DFT results

- single Zr atom adsorbed on Mo(211): r2SCAN+rVV10 (remark: the program warned about an electronic state; the slab's magnetism may be an artefact) energy change on exchange with a surface atom 0.047 eV
- single Mg atom adsorbed on Ag(100): r2SCAN+rVV10 energy change on exchange with a surface atom -0.030 eV
- Pt/Cu(110) (single adatom, 3% biaxial compression): r2SCAN+rVV10 (remark: the adatom is metastable, as it's lower once it enters or rearranges the surface) energy change on exchange with a surface atom -0.251 eV
- one W atom adsorbed on two Pt monolayers grown pseudomorphically on Ir(111): r2SCAN+rVV10 (remark: the added element's arrangement is assumed) energy change on exchange with a surface atom -2.307 eV
- single Ta atom adsorbed on Au(111): r2SCAN+rVV10 (remark: the adatom is metastable, as it's lower once it enters or rearranges the surface) energy change on exchange with a surface atom -2.701 eV
- a single Co adatom on Ta(110) with Mg in a quarter of its top layer: r2SCAN+rVV10 (remark: functionals disagree on its spin; the added element's arrangement is assumed) energy change on exchange with a surface atom -1.399 eV